Calculated properties

MACE-MPA-0 (machine-learned potential) run on Ir3Si (Pm-3m, No. 221) finished: E_form = -0.14 eV atom⁻¹; vs observed: Ir3Si (I4/mcm): formation enthalpy -36.7 kcal/mol (298 K)
DFT-LDA run on In2GaPAs2 (I-4m2) finished: E_form = -0.23 eV atom⁻¹
GGA-PBEsol run on HfNiGe (F-43m, No. 216) finished: E_form = -0.81 eV atom⁻¹
GGA-PBE run on Ga3N2P (P3m1, No. 156) (remark: doubtful: it includes the strain energy of another functional's geometry) finished: E_form = -0.24 eV atom⁻¹